Computed values

r2SCAN+rVV10 predicts that an N atom (bonded to 2 C and Hf, and to Hf of the surface; N-C 1.47 Å, N-Hf 2.28 Å, N-surface Hf 2.29 Å) of intact adsorbed HfCp(NMe2)3 on clean m-HfO₂(1̄11) (coverage = 0.76/nm2) has a perpendicular height above the outermost heavy atom of the adsorbate-free substrate of 1.4 Å.

r2SCAN+rVV10 predicts that a zero-bias junction of w-Al₀.₆₇Sc₀.₃₃N(0001) with V-terminated VN(111) on both sides (8 cation layers thick, ordered alloy with zigzag minority-cation chains, rocksalt VN strained to match the film, abrupt interfaces, single domain, layers numbered from the interface the polarization points away from) (remark: not checked against measurements; an electrode reconstructed) has an out-of-plane polar cation–anion displacement in cation layer 7 of 0.54 Å and an out-of-plane polar cation–anion displacement in cation layer 8 of 0.55 Å.

ωB97M-V//ωB97X-D3(BJ) predicts that gaseous FeH(CO)4 (name: tetracarbonylhydridoiron) has a spin multiplicity of the ground state of 2.

LAK on r2SCAN geometries gives an O atom (bonded to 2 Ga and 1 Zn; 2.93 Å from the defect) at interstitial H (charge -1; as H on metal; nearest metals Ga at 1.6 Å, In at 2.3 Å, Zn at 2.7 Å, Ga at 3.0 Å and Ga at 3.0 Å) in low-density amorphous InGaZnO₄ (4.75 g/cm³) (remark: such values missed their lab check; a learned potential made the glass; usually not the lowest form at this charge; includes a lasting rearrangement of the glass) an electric quadrupole coupling constant C_Q of the O-17 nucleus of -5.27 MHz.

RPBE//r2SCAN+rVV10 predicts that H2O adsorbed on a full inhibitor layer of acetic acid (bound by AcOH → C2H3O* + O* + ½ H2; 3.9 per nm²) on clean (110) surface of molybdenum (1.54 nm² supercell) (remark: r2SCAN+rVV10 missed its lab check on layers' densities and losses) has an adsorption energy for molecular (undissociated) adsorption, negative if favorable of -0.06 eV.

rev-vdW-DF2 predicts that Al(iPr-amd)I2 adsorbed on Al-terminated θ-CuAl2(001) (iPr-amd: N,N'-diisopropylacetamidinate) (remark: some starts fell apart, so it may be short-lived) has a longest C-C bond length in the adsorbate of 1.53 Å, a longest Al-N bond length in the adsorbate of 2.02 Å, a longest C-N bond length in the adsorbate of 1.53 Å and a longest Al-I bond length in the adsorbate of 2.88 Å.

r2SCAN meta-GGA gives Mn on Si's site in zinc-blende SiGe (F-43m) (an ordered alloy, in its lowest form at each charge) (remark: not checked against measurements) an ε(-1/-2) − E_v of 0.63 eV, a pressure coefficient of ε(-1/-2) − E_V of 12 meV/GPa and a pressure dependence of the (-1/-2) level depth below E_C, d(E_C − E_T)/dP of -30 meV/GPa.

transition-state theory on HSE06-D3(BJ)//r2SCAN+rVV10 predicts that the reaction [C2H4S2]H* + MoCl5 → [C2H4S2]MoCl4* + HCl at a full inhibitor layer of 1,2-ethanedithiol (bound by ethanedithiol + NH2* → C2H5S2* + NH3; 3.4 per nm²) on amorphous Si₃N₄, surface groups: 4.3 NH₂/nm² + 4.3 NH/nm² (at a gas pressure of 10 Pa, in a 1.16 nm² simulation cell) (remark: not checked against measurements; its edge-sharing tetrahedra may be unusually reactive; one patch of a glass that a learned potential made; the reference layer relaxed to a lower form; the slab has a lower form; with estimated vibrations) has a log10 of the net turnover frequency in s⁻¹ at 250 °C, neglecting competing reactions of 2.9, a log10 of the net turnover frequency in s⁻¹ at 400 °C, neglecting competing reactions of 2.1 and a log10 of the net turnover frequency in s⁻¹ at 550 °C, neglecting competing reactions of 1.6.

PBEsol on HSE06 geometries predicts that substitutional gold paired with an interstitial carbon atom in diamond cubic elemental silicon (Fd3̄m) (charge -2, spin 1/2, about Cs symmetry, nucleus: Si with 4 Si at 2.33 to 2.37 Å, 3.29 Å from the atom with the most spin, mean of 2 alike) (remark: another electronic state than HSE06's; the isotropic part lacks core polarization) has an isotropic ²⁹Si hyperfine parameter A_iso of -32.9 MHz and an anisotropic ²⁹Si hyperfine constant b (A∥ = a + 2b) of -1.06 MHz.

transition-state theory on rev-vdW-DF2//r2SCAN+rVV10 gives the reaction [C2H3O2]* + Hf(NMe2)4 → NMe2* + [C2H3O2]Hf(NMe2)3 (Hf(NMe2)4 = tetrakis(dimethylamido)hafnium) at a full inhibitor layer of acetic acid (bound by AcOH + OH* → C2H3O2* + H2O; 3.4 per nm²), less one molecule per cell, on amorphous SiO₂ with 4.1 OH/nm² (at a gas pressure of 10 Pa, in a 1.45 nm² simulation cell) (remark: not checked against measurements; an unconfirmed saddle; one patch of a glass that a learned potential made; the slab has a lower form; with estimated vibrations) a log10 of the net turnover frequency in s⁻¹ at 150 °C, neglecting competing reactions of -2.3, a log10 of the net turnover frequency in s⁻¹ at 250 °C, neglecting competing reactions of -2.9 and a log10 of the net turnover frequency in s⁻¹ at 350 °C, neglecting competing reactions of -3.3.

r2SCAN-D4//ωB97X-D3(BJ) gives the gas-phase reaction e + AlH(NiPr₂) → AlH + NiPr₂⁺ + 2e with rearrangement of the cation (remark: not checked against measurements) a thermodynamic threshold (T = 0 K) of 7.81 eV.

HSE06 hybrid DFT gives an N vacancy near the interface of pseudomorphic Al0.25Ga0.75N on GaN(0001) (1.0 Å into the Al0.25Ga0.75N from interface 1, the Ga face, (0001), of GaN against Al0.25Ga0.75N, total charge +2, reaction: H in the N vacancy → the vacancy + H on a nearby anion) (remark: one path at one site in one model; not checked against measurements) an E_a (forward) of 2.38 eV.

harmonic transition-state theory on r2SCAN+rVV10//rev-vdW-DF2 predicts that the reaction cyclo[C(CH2CH3)(O)CHCHCHCH]* → (EtCp)* + O* on Ru(10-15) (remark: the same calculation in rev-vdW-DF2 missed its lab check on barriers) has a log₁₀ of the forward rate constant k_f (s⁻¹) at 200 °C of 11.1, a log₁₀ of the forward rate constant k_f (s⁻¹) at 300 °C of 11.4, a log₁₀ of the forward rate constant k_f (s⁻¹) at 400 °C of 11.7 and a base-10 logarithm of the per-site reverse rate constant in s⁻¹ at 300 °C and unit coverages of -2.4.

transition-state theory on r2SCAN+rVV10 gives Mo(CO)6 adsorbed on a full inhibitor layer of butyltrihydroxysilane (bound by Si(nBu)(OH)3 → SiC4H11O3* + ½ H2; 5.4 per nm²), less one molecule per cell, on bare W(110) (1.48 nm² cell, gas at 10 Pa) (remark: not checked against measurements; the reference layer relaxed to a lower form; with estimated vibrations) a log10 of the equilibrium fractional coverage by the intact molecule at 250 °C, ignoring reactions of -7.6.

ωB97X-D3(BJ) gives gaseous GaMe(OtBu)⁻ (singlet, anion of: (tert-butoxo)(methyl)gallium) a Hirshfeld partial charge on gallium of -0.09 e, a charge on the methyl ligand from Hirshfeld population analysis of -0.38 e and a Hirshfeld (stockholder) charge of the t-butoxy moiety of -0.53 e.

r2SCAN meta-GGA predicts that a carbon-for-oxygen substitution paired with a fluorine-for-oxygen substitution in beta-gallium sesquioxide (+1 charge state, on the oxygen site with 3 gallium neighbors between 1.84 and 1.94 Å) (remark: such values missed their lab check, which had only other elements) has an initial-state Ga 2p core-level binding energy shift relative to the pristine crystal for an atom 4.0 Å from the defect center of 0.78 eV and an initial-state Ga 2p core-level binding energy shift relative to the pristine crystal for an atom 4.6 Å from the defect center of 0.55 eV.